First-principles data

With DFT-PBEsol, we obtain for Ru₄CuAl₅ (P4/m) an E_form of -0.6 eV/atom.
Calculations on MoCu₄ (I4/mmm) with SG4 yield an electronic density of states near the Fermi level (within about 0.2 eV) of 0.419 states/eV per atom.
Calculations on the point defect Pb_Si (site 1 of 3) in ordered BaMg₀.₅Zn₁.₅Si₂ (P4̄m2) (25% Pb) with WC yield an electronic density of states near the Fermi level (within about 0.4 eV) of 0.219 states/eV per atom.
Calculations on the (10-10) surface of MgYAl (P63/mmc) (17.4 Å film) with HSEsol yield an electronic density of states near the Fermi level (within about 0.2 eV) of 0.521 states/eV per atom.
With vdW-DF3-opt2, we obtain for the point defect Sn_As in ZrPt₅As (P4/mmm) (1 in 4) (remark: doubtful: it includes the strain energy of another functional's geometry) a substitutional energy of -0.4 eV.
With r2SCAN+SOC, we obtain for the point defect Mg_Ti in TiCoNi₂Al₄ (P4/mmm) (1 in 4) an electronic density of states near the Fermi level (within about 0.4 eV) of 0.499 states/eV per atom.
Calculations on Fe substituting for Ni in HfNiSi2 (P4/nmm) (1 in 8) with HISS yield an electronic density of states near the Fermi level (within about 0.4 eV) of 0.361 states/eV per atom.
With DFT-PBEsol, we obtain for the (110) ordered InP₀.₂₅As₀.₇₅ surface (Pmn2₁) (8.3 Å film) an electron affinity χ of 4.2 eV.
With DFT-HSE06, we obtain for the point defect Cu_Pt (14-fold site) in Pt₃NiAl₄ (P4/mmm) (1 in 12) an electronic density of states near the Fermi level (within about 0.4 eV) of 0.261 states/eV per atom.
With HSEsol, we obtain for the neutral point defect Ga_In in a sheet of ordered In₀.₂₅Ga₀.₇₅Se₀.₇₅S₀.₂₅ (32-atom cell) an E_vac − E_VBM of 6.4 eV.
Calculations on the (100) surface of FeRhNi2 (I4/mmm) (7.1 Å film) with DFT-PBEsol yield a net magnetization of 1.3 Bohr magnetons per atom.
With mBEEF, we obtain for the (110) surface of SrZrPd2 (P4/mmm) (4.8 Å film) (remark: doubtful) an electronic density of states near the Fermi level (within about 0.2 eV) of 0.707 states/eV per atom.
With DFT-PBEsol, we obtain for the point defect S_Te (site 2 of 2) in La₈Bi₃Te₄Se (R3̄m) (1 in 8) an electronic density of states near the Fermi level (within about 0.4 eV) of 0.537 states/eV per atom.
Calculations on the (100) ordered InP₀.₅As₀.₅ surface (Pmn2₁) (4.2 Å film) with DFT-HSE06 yield an E_vac − E_VBM of 5.7 eV.
Calculations on the (010) Ta₃O₇F surface (Cmmm) (10.7 Å film) with DFT-HSE06 yield an E_vac − E_VBM of 6.5 eV.
Calculations on the (100) ThCuPO surface (P4/nmm) (5.8 Å film) with BEEF-vdW (remark: doubtful: it includes the strain energy of another functional's geometry) yield a γ_surf of 1.5 J/m².
Calculations on the point defect Hf_Sc (12-fold site) in Sc₅Pd₂Au (I4/mcm) (1 in 20) with DFT-PBEsol yield an electronic density of states near the Fermi level (within about 0.4 eV) of 1.153 states/eV per atom.
With BEEF-vdW, we obtain for the (100) B₂NP surface (P4̄m2) (13.0 Å film) a γ_surf of 1.2 J/m².
Calculations on the (010) Mg₄La₂IrRh surface (Amm2) (4.1 Å film) with DFT-r2SCAN yield a γ_surf of 0.8 J/m².
Calculations on the point defect Al_Ga in Ta₁₀Ga₆N (P3̄1m) (1 in 12) with PET-OMAD-S (machine-learned potential) yield a substitutional energy of 0.2 eV.
Calculations on the neutral point defect Arᵢ in CsMg₂Zn₂As₃ (P4̄m2) (32-atom cell) with DFT-HSE06 yield a calculated largest gap near EF of 1.684 eV and a calculated energy separation between the highest filled and lowest empty states of 1.684 eV.
With WC, we obtain for Rh substituting for Nb in NbO (Pm-3m) (16.7% Rh) an electronic density of states near the Fermi level (within about 0.4 eV) of 0.395 states/eV per atom.
Calculations on the point defect Mo_Sb (site 1 of 3) in SbTe (P3̄m1) (1 in 18) with rVV10 yield a calculated energy separation between the highest filled and lowest empty states of 0.000 eV.
Calculations on the neutral point defect V_As in Sr₅BiAs₂ (I4/mcm) (32-atom cell, from the pure elements) with optB88-vdW (remark: doubtful: it includes the strain energy of another functional's geometry) yield a defect formation energy of 3.6 eV.
With DFT-HSE06, we obtain for Sb substituting for S in AlPSSe3 (P1) (1 in 8) a cell length a of 5.854 angstrom, a b-axis lattice constant of 5.938 angstrom, a c-axis length of 6.161 angstrom, an avg. dopant–NN distance (2 neighbors) of 2.592 angstrom and a volume change per atom of 1.250 %.
With rMS-RPBEl, we obtain for the (110) surface of Ti2Fe (I4/mmm) (6.3 Å film) a calculated electronic band gap of 0.0 eV.
With DFT-PBEsol, we obtain for the point defect Ta_Ti in ScTi₂Fe₃ (P4/mmm) (1 in 8) an electronic density of states near the Fermi level (within about 0.4 eV) of 0.692 states/eV per atom.
Calculations on the neutral point defect I_Pb in BaPb₂I₆ (R3̄m) (36-atom cell, from the pure elements) with r2SCAN+D3(BJ) (remark: doubtful: it includes the strain energy of another functional's geometry) yield a defect formation energy of 2.9 eV.
Calculations on the (0001) MnNi₃ surface (R3̄m) (16.2 Å film) with DFT-r2SCAN yield an electronic density of states near the Fermi level (within about 0.2 eV) of 0.641 states/eV per atom, a spin polarization near the Fermi level of -52.09 % and a largest local spin magnetic moment μ_spin of 3.896 Bohr magnetons.
Calculations on the neutral point defect P_Pd in BaPdCu₅P₂ (P4/mmm) (36-atom cell) with WC yield an electronic density of states near the Fermi level (within about 0.4 eV) of 0.386 states/eV per atom.
Calculations on the point defect F_O (site 2 of 4) in JBW-type SiO₂ (1 in 24) with DFT-HSE06 (remark: doubtful: the cell's symmetry or starting geometry may have kept it from a lower structure) yield a substitutional energy of 3.6 eV.
With r2SCAN+rVV10, we obtain for Mg2Rh2Al (P4/mbm) (remark: doubtful: it includes the strain energy of another functional's geometry) an E_form of -0.6 eV/atom.